Calculated properties

When YScCoRuGa2 (Pmc2_1) is calculated with DFT (r2SCAN), the enthalpy of formation is -0.52 eV/atom.

We ran DFT (r2SCAN) on YAlB2O6 (C2/c) and found that its enthalpy of formation is -3.13 eV/atom.

We ran r2SCAN+U on KCa8Cu7F32 (Cmmm) and found that its enthalpy of formation is -3.07 eV/atom.

When Co7GeSi17 (P2_1/m) is calculated with DFT (r2SCAN), the enthalpy of formation is -0.30 eV/atom.

We ran DFT (r2SCAN) on Li31MnO8SCl15 (P4mm) and found that its enthalpy of formation is -1.97 eV/atom.

When CdIn2SnP4 (I-42m) is calculated with r2SCAN+rVV10, the enthalpy of formation is -0.26 eV/atom.

When Co3VN4 (P-43m) is calculated with DFT (r2SCAN), the enthalpy of formation is -0.25 eV/atom.

When NaTaSiO5 (C2/c) is calculated with DFT (r2SCAN), the enthalpy of formation is -2.96 eV/atom.

We ran DFT (r2SCAN) on LiCuMgSe2 (P3m1) and found that its enthalpy of formation is -1.01 eV/atom.

When FePt4Ga2 (Ibam) is calculated with DFT (r2SCAN), the enthalpy of formation is -0.45 eV/atom.

When NaCuReCl6 (P21) is calculated with r2SCAN+rVV10, the enthalpy of formation is -1.12 eV/atom.

We ran HSE06+D3 on Cu2CdSnTeSe3 (Cm) and found that its enthalpy of formation is -0.39 eV/atom.

We ran DFT (r2SCAN) on Pr2Ti3O9 (Pnma) and found that its enthalpy of formation is -3.48 eV/atom.

We ran r2SCAN+rVV10 on InGa3Sb4 (Pmn2_1) and found that its enthalpy of formation is -0.19 eV/atom.

When Ni8Cu3In4Sn4 (Amm2) is calculated with DFT (r2SCAN), the enthalpy of formation is -0.11 eV/atom.

We ran DFT (r2SCAN) on Rb3Cr7O12 (C2/m) and found that its enthalpy of formation is -2.26 eV/atom.

When Na2Ti5O10 (Cmcm) is calculated with DFT (r2SCAN), the enthalpy of formation is -3.03 eV/atom.

When YNi4Ge (Cccm) is calculated with DFT (r2SCAN), the enthalpy of formation is -0.46 eV/atom.

When TlCuO2 (Cmcm) is calculated with r2SCAN+rVV10, the enthalpy of formation is -0.68 eV/atom.

We ran DFT (r2SCAN) on LaGd5Al6O18 (P321) and found that its enthalpy of formation is -3.57 eV/atom.

We ran DFT (r2SCAN) on Cs2Ag (P4_2/mnm) and found that its enthalpy of formation is 0.11 eV/atom.

We ran hybrid DFT (HSE06) on Pd2Sc23Ga7O48 (P1) and found that its enthalpy of formation is -3.11 eV/atom.

We ran DFT (r2SCAN) on Ba2CrS4 (Pnma) and found that its enthalpy of formation is -1.76 eV/atom.

When Ti4VN5 (I4/m) is calculated with DFT (r2SCAN), the enthalpy of formation is -1.82 eV/atom.

We ran hybrid DFT (HSE06) on LiGeIrO4 (P4_122) and found that its enthalpy of formation is -1.50 eV/atom.

We ran HSEsol on NbOsSb (F-43m) and found that its enthalpy of formation is -0.47 eV/atom.

When Ti2TaN3 (C2/m) is calculated with DFT (r2SCAN), the enthalpy of formation is -1.66 eV/atom.

We ran r2SCANh on BaPdSe2 (Cmcm) and found that its enthalpy of formation is -1.43 eV/atom.

We ran DFT (r2SCAN) on WMnIr2 (P4/mmm) and found that its enthalpy of formation is -0.38 eV/atom.

When ThZr2 (P6/mmm) is calculated with DFT (r2SCAN), the enthalpy of formation is 0.12 eV/atom.

We ran DFT (r2SCAN) on Gd12Al16Hf3O48 (R-3) and found that its enthalpy of formation is -3.53 eV/atom.

We ran r2SCAN+rVV10 on Ta3W2Sb (P4/nmm) and found that its enthalpy of formation is -0.07 eV/atom.